single gas-phase pair of neutral Mn and Nb atoms, lowest electronic state obtained, classical binary collision, repulsive part of the potential only, manganese on niobium at rest, incident energy in the lab frame; scalar-relativistic r2SCAN (remark: not checked against measurements); nuclear stopping cross section at 159 eV: 259 eV Å²; nuclear stopping cross section at 477 eV: 515 eV Å²; nuclear stopping cross section at 1591 eV: 996 eV Å²; nuclear stopping cross section at 4774 eV: 1550 eV Å²
single gas-phase pair of neutral Ca and Co atoms, lowest electronic state obtained, classical binary collision, repulsive part of the potential only, calcium on cobalt at rest, incident energy in the lab frame; scalar-relativistic r2SCAN (remark: not checked against measurements); nuclear stopping cross section at 168 eV: 236 eV Å²; nuclear stopping cross section at 504 eV: 437 eV Å²; nuclear stopping cross section at 1680 eV: 798 eV Å²; nuclear stopping cross section at 5040 eV: 1170 eV Å²
single gas-phase pair of neutral Pd and W atoms, lowest electronic state obtained, classical binary collision, repulsive part of the potential only, tungsten on palladium at rest, incident energy in the lab frame; scalar-relativistic r2SCAN (remark: not checked against measurements); nuclear stopping cross section at 273 eV: 620 eV Å²; nuclear stopping cross section at 818 eV: 1250 eV Å²; nuclear stopping cross section at 2727 eV: 2500 eV Å²; nuclear stopping cross section at 8182 eV: 4250 eV Å²
single gas-phase pair of neutral H and Ba atoms, lowest electronic state obtained, classical binary collision, repulsive part of the potential only, hydrogen on barium at rest, incident energy in the lab frame; scalar-relativistic r2SCAN (remark: not checked against measurements); nuclear stopping cross section at 101 eV: 2.04 eV Å²; nuclear stopping cross section at 302 eV: 2.75 eV Å²; nuclear stopping cross section at 1007 eV: 3.27 eV Å²; nuclear stopping cross section at 3022 eV: 3.18 eV Å²
single gas-phase pair of neutral Li and Ca atoms, lowest electronic state obtained, classical binary collision, repulsive part of the potential only, calcium on lithium at rest, incident energy in the lab frame; scalar-relativistic r2SCAN (remark: not checked against measurements); nuclear stopping cross section at 677 eV: 295 eV Å²; nuclear stopping cross section at 2032 eV: 390 eV Å²; nuclear stopping cross section at 6775 eV: 491 eV Å²; nuclear stopping cross section at 20325 eV: 492 eV Å²
single gas-phase pair of neutral Ne and Y atoms, lowest electronic state obtained, classical binary collision, repulsive part of the potential only, neon on yttrium at rest, incident energy in the lab frame; scalar-relativistic r2SCAN (remark: not checked against measurements); nuclear stopping cross section at 123 eV: 115 eV Å²; nuclear stopping cross section at 368 eV: 198 eV Å²; nuclear stopping cross section at 1227 eV: 330 eV Å²; nuclear stopping cross section at 3681 eV: 447 eV Å²
single gas-phase pair of neutral Br and Pd atoms, lowest electronic state obtained, classical binary collision, repulsive part of the potential only, bromine on palladium at rest, incident energy in the lab frame; scalar-relativistic r2SCAN (remark: not checked against measurements); nuclear stopping cross section at 175 eV: 387 eV Å²; nuclear stopping cross section at 525 eV: 760 eV Å²; nuclear stopping cross section at 1751 eV: 1420 eV Å²; nuclear stopping cross section at 5253 eV: 2220 eV Å²
single gas-phase pair of neutral Cs and Ir atoms, lowest electronic state obtained, classical binary collision, repulsive part of the potential only, iridium on cesium at rest, incident energy in the lab frame; scalar-relativistic r2SCAN (remark: not checked against measurements); nuclear stopping cross section at 245 eV: 668 eV Å²; nuclear stopping cross section at 734 eV: 1350 eV Å²; nuclear stopping cross section at 2446 eV: 2650 eV Å²; nuclear stopping cross section at 7339 eV: 4480 eV Å²